Ga2Au3Y (C2/m), (1 0 0) surface plane, 7.6 Å thin film by DFT-HSE06 (remark: doubtful: it includes the strain energy of another functional's geometry) -> surface energy 1.1 J/m2
In2Au3Pd6Sb (Immm), (0 0 1) surface plane, 6.4 Å thin film by PET-MAD-S 1.6 (machine-learned potential) -> surface energy 1.2 J/m2
SnGa2Au2 (P63/mmc), (0001) surface plane, 12.8 Å thin film by DFT-r2SCAN -> surface energy 0.8 J/m2
Co2Pt3Ni (P-3m1), (0001) surface, 6.4 Å film by DFT-r2SCAN -> surface energy 1.2 J/m2
Au2Pd3Sn2 (C2/m), (001) surface, 13.1 Å film by DFT-HSE06 (remark: doubtful: it includes the strain energy of another functional's geometry) -> surface energy 0.9 J/m2
Zn2Ca3Si4 (C2/m), (0 1 0) surface plane, 8.2 Å thin film by r2SCAN+rVV10 -> surface energy 1.2 J/m2
ordered Sr0.5Ca0.5AgAs (P-3m1), (11-20) surface plane, 11.1 Å thin film by DFT-r2SCAN -> surface energy 0.8 J/m2
Al (R-3m), (11-20) surface, 11.4 Å film by DFT-r2SCAN -> surface energy 1.0 J/m2 [expt.: Al (fcc, Fm-3m): mean surface energy = 1.169 J/m² (polycrystal, ultrasonic measurement)]
VCsCl6 (F-43m), (1 1 0) surface plane, 17.7 Å thin film by SevenNet-l3i5 (machine-learned potential) -> surface energy 0.0 J/m2
NaAg2Cl3 (I4/mmm), (100) surface, 3.9 Å film by DFT-r2SCAN -> surface energy 0.3 J/m2
InAlPSb (P21/m), (010) surface, 9.9 Å film by r2SCAN+SOC -> surface energy 0.4 J/m2
Ga6Mg2Ba (Immm), (1 0 0) surface plane, 4.3 Å thin film by DFT-r2SCAN -> surface energy 0.7 J/m2